First-principles data

Experimentally, NiSi2 (Fm-3m) has a formation enthalpy of -0.296 eV/atom. NiSi2 (P4/mmm) was studied in HSE06 hybrid DFT, where its E_form equals -0.18 eV/atom.
Within r2SCAN meta-GGA, Ca5MgS6 (C2/m) is found to have an E_form of -2.33 eV/atom.
Within r2SCAN meta-GGA, RbCuC₂ (P4/mmm, tetragonal) is found to have an E_form of 0.18 eV/atom.
Within MACE-MPA-0+D3(BJ) (machine-learned potential), NaAg3HfS4 (P-43m) is found to have an E_form of -0.76 eV/atom.
CrFeCoGe (F4̄3m, cubic) was studied in RPA@PBEsol (remark: doubtful: it includes the strain energy of another functional's geometry), where its E_form equals -0.06 eV/atom.
B5P4Sb (Imm2) was studied in DFT-LDA, where its E_form equals -0.24 eV/atom.
AlHf2Ti (P4/mmm) was studied in RPA@r2SCAN, where its E_form equals -0.16 eV/atom.
BeCdGeS₃O (P1, triclinic) was studied in r2SCAN meta-GGA, where its E_form equals -1.03 eV/atom.